DFT results

Crystal	System	Method	Remark	Result
unsupported (010) nanosheet comprising 6 cationic layers of m-Hf0.5Zr0.5O2 (P21/c)	Hf and Zr in alternate planes, at +3% biaxial strain, bare	r²SCAN+rVV10	the same calculation in HSE06 missed its lab check; the k-mesh can miss a band edge	ionisation energy (from the bulk band edge, face with the higher vacuum level) 8.22 eV; ionisation energy (from the bulk band edge, face with the lower vacuum level) 8.14 eV
freestanding HfO2 membrane with (001) faces and 6 cation layers, derived from the polar oIII polymorph (Pca2_1)	polar axis c, at +1.5% biaxial strain, with 1 × (OH⁻ added on the positive face and H⁺ added on the negative face) per 27 Å² cell	HSE06 on r²SCAN+rVV10 geometries	this method missed its lab check; sensitive to the arrangement of H; the k-mesh can miss a band edge	ionisation energy (from the bulk band edge, polarization's positive face) 7.66 eV; ionisation energy (from the bulk band edge, polarization's negative face) 7.31 eV
a free-standing (111) film of 4 cation layers cut from cubic (Fm-3m) ZrO2	bare, held to its symmetry	r²SCAN+rVV10	the same calculation in HSE06 missed its lab check; keeps its phase only while its symmetry is held; the k-mesh can miss a band edge	ionisation energy (from the bulk band edge, mean of both faces) 7.16 eV